Simulation summary

compound	space group	functional	calculated widest gap near the Fermi level [eV]	calculated gap between filled and empty levels [eV]
monoclinic Sn3PtS6Te2	Cm, #8	r²SCAN+D3(BJ)-ATM	0.294	0.294